Computed values

## rhodium aluminide (space group Pm$\bar{3}$m, no. 221), F at the Al position
r2SCAN + defect scattering theory results
remark: not checked against measurements; may not be converged with the cell's size
specific residual resistivity (dilute limit): 10.5 μΩ cm per at.%

## Cl–H bond scission in HCl* to give Cl* and H* on Si-terminated tetragonal MoSi$_2$(112) in the presence of 14.5 preadsorbed O per nm², 1.24 nm² cell
harmonic transition-state theory on r2SCAN+rVV10//rev-vdW-DF2 results
remark: the same calculation in rev-vdW-DF2 missed its lab check on clean surfaces' barriers; the surface itself rearranges; the layer rearranges into a higher form than its reference, and a lower one may exist; the layer has a lower arrangement that the search missed; may include a further rebuilding of the surface
log10 of the reverse rate constant in s⁻¹ at 300 °C, per site at unit coverages: -5.7